VCr2Mn3 (P4/mmm), neutral Mn-on-V antisite, 24-atom cell by r2SCAN (remark: doubtful) -> average outward breathing displacement of the defect's nearest neighbours -0.011 Å, maximum host-atom displacement 0.049 Å
BaAl2Sn2 (I4/mmm), neutral Sn-on-Al antisite defect, calculated in a cell of 25 atoms by PBEsol -> average outward breathing displacement of the defect's nearest neighbours 0.133 Å, maximum host-atom displacement 0.284 Å
ordered Zr0.75Ti0.25O2 (I-42m), neutral vacancy on the Zr sublattice (8-fold site), calculated in a cell of 24 atoms by r2SCAN -> average outward breathing displacement of the defect's nearest neighbours 0.208 Å, maximum host-atom displacement 0.474 Å
TaMoSe3Te (Pmm2), neutral Mo-on-Ta antisite defect (next to 6 Se), calculated in a cell of 24 atoms by r2SCAN+rVV10 -> average outward breathing displacement of the defect's nearest neighbours -0.027 Å, maximum host-atom displacement 0.031 Å
Ru2NiCu (P4/mmm), neutral Cu-on-Ru antisite defect, calculated in a cell of 36 atoms by r2SCAN -> average outward breathing displacement of the defect's nearest neighbours 0.008 Å, maximum host-atom displacement 0.063 Å
ordered CrS1.5Se0.5 (P3m1), neutral Se-on-Cr antisite defect (next to 3 S and 3 Se), calculated in a cell of 24 atoms by r2SCAN+rVV10 (remark: doubtful) -> average outward breathing displacement of the defect's nearest neighbours 0.215 Å, maximum host-atom displacement 0.288 Å
CaPd2SiP (I4mm), neutral Si-on-Pd antisite defect, calculated in a cell of 25 atoms by r2SCAN -> average outward breathing displacement of the defect's nearest neighbours -0.014 Å, maximum host-atom displacement 0.061 Å
Y2Ge3 (Immm), neutral Y vacancy, 25-atom cell by PBEsol -> average outward breathing displacement of the defect's nearest neighbours -0.043 Å, maximum host-atom displacement 0.251 Å
Sr2Pt3PdSi4 (P-4m2), neutral Sr-on-Pt antisite defect (4-fold site), calculated in a cell of 30 atoms by r2SCAN -> average outward breathing displacement of the defect's nearest neighbours 0.370 Å, maximum host-atom displacement 0.370 Å
KNa2YI6 (R3), neutral Na vacancy (site 1 of 2), 30-atom cell by r2SCAN -> average outward breathing displacement of the defect's nearest neighbours 0.032 Å, maximum host-atom displacement 2.366 Å
LaInOSe2 (Aem2), neutral vacancy on the La sublattice, calculated in a cell of 30 atoms by r2SCAN -> average outward breathing displacement of the defect's nearest neighbours 0.180 Å, maximum host-atom displacement 1.630 Å
Ba3MgFe2O9 (P-3m1), neutral vacancy on the O sublattice (next to 2 Fe), calculated in a cell of 30 atoms by r2SCAN -> average outward breathing displacement of the defect's nearest neighbours 0.195 Å, maximum host-atom displacement 0.237 Å